Crystal; Space group; Theory; Remark; Result
NiIr₃; Imm2; r2SCAN meta-GGA; -; "3d orbital population per Ni atom (occupied states) 8.7; Ni 3d-band center vs. E_F (occupied states) -2.28 eV; 5d orbital population per Ir atom (occupied states) 7.9; Ir 5d-band center vs. E_F (occupied states) -3.92 eV"
Pt(NH₃)₂(NO₂)₂; C2/m; r²SCAN+rVV10; -; theoretical min. direct gap (incl. SOC) 2.45 eV
Sc₄HfAl₅; P4/mmm; r2SCAN meta-GGA; metallic, and in good metals electrons carry most of the heat; "ratio of bulk modulus to shear modulus 1.67; v_l 6.09 km/s; sound velocity v_T (shear mode) 3.52 km/s; v_m 3.90 km/s; Debye temperature T_D 434 K; minimum lattice contribution to the thermal conductivity 1.0 W/(m K)"
NpTe2Br2; C2/m; r²SCAN+rVV10; -; m_e* 0.99 m₀